When α-In2Se3-type monolayer Ga2SeTe2 (Te-Ga-Se-Ga-Te, bottom to top) (in a form with both metals fourfold, on the polar form's lattice) is calculated with r2SCAN (remark: not checked against measurements; the gap closes away from the polar form, so it's sensitive to the k-mesh; the polar form is unstable), the energy relative to the polar phase is -135.68 meV per 5-atom cell.

When an O atom (bonded to 2 In and 2 Ga; to 1 In and 2 Ga without the defect; 2.37 Å from the defect) at interstitial H (charge -1; as H on metal; nearest metals Ga at 1.7 Å, Ga at 1.9 Å, Ga at 2.8 Å, Ga at 2.9 Å and In at 3.3 Å) in amorphous In-Ga-Zn-O (In:Ga:Zn = 3:2:1) is calculated with LAK on r2SCAN geometries (remark: such values missed their lab check; a learned potential made the glass; usually not the lowest form at this charge), the C_Q(¹⁷O) is -2.64 MHz.